CsCl-type NiAl Σ75 (3 -4 0)/(2 -11 10) asymmetric grain boundary (52.2°) decorated with O interstitials, position 1 in the MLIP stability order of 141 sites (most stable = 1), coverage of 0.81 solute atoms per nm²; RPBE (remark: not checked against measurements; counted from an added atom in the bulk, though it's lower there on a host's site; may depend on the cell's size); segregation energy from an interstitial site in bulk NiAl (negative if bound): -1.91 eV